- KBiO3 (space group Pn-3): DFT-r2SCAN mean net atomic charge of K from Bader analysis 0.87 e, mean net atomic charge of Bi from Bader analysis 2.58 e, mean net atomic charge of O from Bader analysis -1.15 e
- orthorhombic Y2Si2O7 (YDS) (space group Pnma): DFT-r2SCAN mean net atomic charge of Y from Bader analysis 2.33 e, mean net atomic charge of Si from Bader analysis 3.31 e, mean net atomic charge of O from Bader analysis -1.61 e
- monoclinic Ba2Ti6O11N2 (space group Cm): DFT-r2SCAN mean net atomic charge of Ba from Bader analysis 1.64 e, mean net atomic charge of Ti from Bader analysis 2.25 e, mean net atomic charge of O from Bader analysis -1.25 e, mean net atomic charge of N from Bader analysis -1.50 e
- tetragonal WOBr4 (tungsten(VI) oxytetrabromide) (space group I4): r2SCAN+rVV10 mean net atomic charge of W from Bader analysis 2.43 e, mean net atomic charge of O from Bader analysis -1.01 e, mean net atomic charge of Br from Bader analysis -0.35 e